Simulation summary

When Mo₄S₁₀W in Cm ((100) biaxial strain, ε = +3%) is calculated with PBE+D3(BJ), the longest distance from Mo to its first shell of neighbours is 2.423 Å and the strain normal to the (100) plane is -1.086 %.
We ran DFT (PBEsol) on MoSi₂Ti in P2₁/m (-1.2% uniaxial strain parallel to [001]) and found that its longest distance from Mo to its first shell of neighbours is 2.596 Å and its mean transverse strain is 0.366 %.
We ran DFT (PBEsol) on Mo₅W in P2/m (-1.5% uniaxial strain parallel to [100]) and found that its longest distance from Mo to its first shell of neighbours is 2.728 Å and its mean transverse strain is 0.490 %.
When Mo₃S₈W in Pmm2 ((010) biaxial strain, ε = +2%) is calculated with r2SCAN+rVV10, the longest distance from Mo to its first shell of neighbours is 2.429 Å and the strain normal to the (010) plane is -0.808 %.